Computed values

formula & space group & case & functional & result & experiment \\
\hline
TaMoCo6 & P-6m2 & -2.25% biaxial strain in the (0001) plane, other dimensions held & DFT (PBE) & density of states within about 0.2 eV of the Fermi level 0.919 states/eV per atom & - \\
B20 MnSi & P213 & -0.8% uniaxial strain along [111] & DFT (PBEsol) & density of states within about 0.2 eV of the Fermi level 0.683 states/eV per atom; spin polarisation near the Fermi level -36.72 %; largest spin moment on one atom 0.960 μB; energy relative to the unstrained cell 0.912 meV/atom; uniaxial stress, positive in tension -3.077 GPa & unstrained MnSi (cubic B20, P213): ordered moment = 0.4 μB (for Mn, helimagnetic ordered state) \\
PtNi$_3$Ge$_4$ & Pm & +0.5% biaxial strain parallel to (100) & DFT (PBEsol) & density of states within about 0.2 eV of the Fermi level 0.366 states/eV per atom & - \\
GaN & P$\bar{6}$m2 & - & DFT (PBE) & density of states within about 0.2 eV of the Fermi level 0.273 states/eV per atom; mean Fermi velocity 4.981 10⁵ m/s; energy relative to the wurtzite structure 945.9 meV/atom & - \\
CaCu5-type LaNi$_5$ & P6/mmm & - & DFT-LDA & density of states within about 0.2 eV of the Fermi level 1.274 states/eV per atom; largest spin moment on one atom 0.001 μB & - \\
rutile MoO$_2$ & - & - & rev-vdW-DF2 & density of states within about 0.2 eV of the Fermi level 0.493 states/eV per atom; spin polarisation near the Fermi level 33.99 %; largest spin moment on one atom 1.686 μB; energy relative to the Fd-3m structure -196.1 meV/atom & - \\
PbSnO$_2$Se & I4mm & - & optB88-vdW & density of states within about 0.2 eV of the Fermi level 0.415 states/eV per atom & - \\
Ga2SeTe2 & - & sheet & AM05 & density of states within about 0.2 eV of the Fermi level 0.393 states/eV per atom & - \\
La$_2$NiZnSb$_4$ & P$\bar{4}$m2 & under biaxial strain of -2.4% in the (110) plane, other dimensions fixed & DFT (PBE) & density of states within about 0.2 eV of the Fermi level 0.333 states/eV per atom; energy relative to the unstrained cell 14.64 meV/atom; mean in-plane stress, positive in tension -4.115 GPa & - \\
FePtB & Ima2 & - & DFT (PBEsol) & density of states within about 0.2 eV of the Fermi level 0.737 states/eV per atom; spin polarisation near the Fermi level -46.41 %; largest spin moment on one atom 2.227 μB & - \\
antifluorite Mg$_2$Sn & - & external pressure of 2 GPa & LDA+SOC & density of states within about 0.2 eV of the Fermi level 0.092 states/eV per atom & - \\
MgOsP2 & R3m & - & SCAN & density of states within about 0.2 eV of the Fermi level 0.856 states/eV per atom; mean Fermi velocity 3.335 10⁵ m/s & - \\
MoSiC$_2$ & P$\bar{4}$m2 & under biaxial strain of +3% in the (001) plane, other dimensions fixed & WC & density of states within about 0.2 eV of the Fermi level 0.659 states/eV per atom; mean Fermi velocity 3.998 10⁵ m/s & - \\
NiCuAl2 & P4/mmm & +1% biaxial strain in the (100) plane & r2SCAN meta-GGA & density of states within about 0.2 eV of the Fermi level 0.213 states/eV per atom; mean Fermi velocity 9.547 10⁵ m/s; energy relative to the unstrained cell 1.666 meV/atom; mean in-plane stress, positive in tension 2.155 GPa & - \\
GdCo2Si2 & I4/mmm & -2.4% uniaxial strain along [001] & DFT (PBE) & density of states within about 0.2 eV of the Fermi level 0.701 states/eV per atom; spin polarisation near the Fermi level 15.95 %; largest spin moment on one atom 6.793 μB; energy relative to the unstrained cell 4.763 meV/atom; uniaxial stress, positive in tension -4.069 GPa & - \\
TaMo$_7$ & C2/m & - & DFT-LDA & density of states within about 0.2 eV of the Fermi level 0.554 states/eV per atom & - \\